DFT results

* CSi₇ (Amm2): DFT-r2SCAN (remark: without LO-TO splitting) highest optical phonon frequency at Γ 630 cm⁻¹